1. Cu(111) (bare) versus β-phase Si₃N₄(0001) terminated by OH at 6.0 per nm² and NH at 6.0 per nm², initial uptake of HfCl4 after the inhibitor pyridine (100 Pa; a layer with a one-molecule gap in each cell wherever it stays), precursor partial pressure 10 Pa: transition-state theory on optB88-vdW//r2SCAN+rVV10 (no better than guessing on published processes) (remark: r2SCAN+rVV10 missed its lab check on sticking probabilities; first steps on ideal surfaces, not a film's selectivity; the limits are for a further step that takes 1 s or no time; the slab has a lower form; this approach missed its lab check on selectivity; uptake on Cu(111) is rough; uptake on hydroxylated Si3N4 may be too low) lower-bound log₁₀ uptake-rate ratio, Cu(111)/hydroxylated Si₃N₄, at 150 °C -8.1, lower-bound log₁₀ uptake-rate ratio, Cu(111)/hydroxylated Si₃N₄, at 250 °C -9.6, lower-bound log₁₀ uptake-rate ratio, Cu(111)/hydroxylated Si₃N₄, at 350 °C -4.6, upper limit of log10(uptake rate on Cu(111) / uptake rate on hydroxylated Si₃N₄) at 150 °C 6.5, upper limit of log10(uptake rate on Cu(111) / uptake rate on hydroxylated Si₃N₄) at 250 °C 6.2, upper limit of log10(uptake rate on Cu(111) / uptake rate on hydroxylated Si₃N₄) at 350 °C 6.0